Computed values

formula	symmetry	system	functional	remark	result
ZnPtAl5	P4/mmm	-	r²SCAN-L	-	density of states within about 0.2 eV of the Fermi energy 0.390 states/eV per atom
LuO3	Cmcm	-2% biaxial strain parallel to (001)	HSE06	-	density of states within about 0.2 eV of the Fermi energy 0.341 states/eV per atom; ΔE vs. the undeformed cell 5.176 meV/atom; mean in-plane stress σ_∥ (positive = tensile) -3.619 GPa
Ir2Si	P-62m	-	MS2	-	density of states within about 0.2 eV of the Fermi energy 0.885 states/eV per atom
Ta2S5	Cmmm	-	r²SCAN+D3(BJ)-ATM	-	density of states within about 0.2 eV of the Fermi energy 0.492 states/eV per atom
AlNiCu	P4mm	-	HISS	-	density of states within about 0.2 eV of the Fermi energy 0.286 states/eV per atom
MgTiAuCu	F-43m	in the unit cell of MgTiAuAg	r²SCAN+SOC	-	density of states within about 0.2 eV of the Fermi energy 0.609 states/eV per atom; mean Fermi speed 3.504 10⁵ m/s
W4SiC2P	P-6m2	-	HSE06	-	density of states within about 0.2 eV of the Fermi energy 0.431 states/eV per atom
In3AsSb2	P3m1	-	r²SCAN+SOC	-	density of states within about 0.2 eV of the Fermi energy 0.023 states/eV per atom
CaAu2Ge2	I4/mmm	-	PBEsol	-	density of states within about 0.2 eV of the Fermi energy 0.300 states/eV per atom
CaLi2	Fd-3m	in the unit cell of CaAl2	r2SCAN	-	density of states within about 0.2 eV of the Fermi energy 0.740 states/eV per atom; isotropically averaged Drude plasma energy 4.971 eV; product of resistivity and electron mean free path, averaged over directions 10.84 10⁻¹⁶ Ω m²
Zr3N2	R-3m	P = 3 GPa	vdW-DF-cx	doubtful: the average over energy may be far from the value at the Fermi level itself, and can even change the other way	density of states within about 0.2 eV of the Fermi energy 0.512 states/eV per atom
Zr3NbGa2N2	P3m1	-	r²SCAN+SOC	-	density of states within about 0.2 eV of the Fermi energy 0.457 states/eV per atom